Simulation summary

diamond-cubic Ge (space group Fd-3m), interstitial Ti, at the measured lattice, charge +2, spin 1, about C3v symmetry, nucleus: Ge with 4 Ge at 2.44 to 2.52 Å and 1 Ti at 2.92 Å, 2.92 Å from the atom with the most spin, mean of 3 alike / hybrid DFT (HSE06) (remark: the isotropic part lacks core polarization) / principal HFCC A(⁷³Ge), smallest in magnitude: 0.44 MHz / ⁷³Ge hyperfine principal value A_2 (ordered by magnitude): 0.72 MHz / principal component of A(⁷³Ge) with the largest absolute value: -5.20 MHz
aluminum nitride, Ge_Al–N_i center, charge -1, spin 1/2, about Cs symmetry, nucleus: Ge with 4 N at 1.79 to 2.03 Å, part of the defect and with the most spin / hybrid DFT (HSE06) (remark: this charge is never the stable one; the isotropic part lacks core polarization) / principal HFCC A(⁷³Ge), smallest in magnitude: -387 MHz / ⁷³Ge hyperfine principal value A_2 (ordered by magnitude): -388 MHz / principal component of A(⁷³Ge) with the largest absolute value: -429 MHz
rutile GeO2 (space group P42/mnm), Zn on Ge's site, charge -1, spin 1/2, about D2h symmetry, nucleus: Ge with 6 O at 1.87 to 1.91 Å, 5.74 Å from the atom with the most spin, mean of 2 alike / hybrid DFT (HSE06) (remark: the isotropic part lacks core polarization) / principal HFCC A(⁷³Ge), smallest in magnitude: 1.02 MHz / ⁷³Ge hyperfine principal value A_2 (ordered by magnitude): 1.04 MHz / principal component of A(⁷³Ge) with the largest absolute value: 1.06 MHz
zinc-blende Si0.5Ge0.5, point defect Hg_Si, an ordered alloy, charge -1, spin 1/2, about Cs symmetry, nucleus: Ge with 3 Si at 2.36 to 2.39 Å and 1 Hg at 2.51 Å, 4.1 Å from the atom with the most spin, mean of 2 alike / hybrid DFT (HSE06) (remark: sensitive to the k-mesh; the isotropic part lacks core polarization) / principal HFCC A(⁷³Ge), smallest in magnitude: -1.08 MHz / ⁷³Ge hyperfine principal value A_2 (ordered by magnitude): -1.36 MHz / principal component of A(⁷³Ge) with the largest absolute value: -7.73 MHz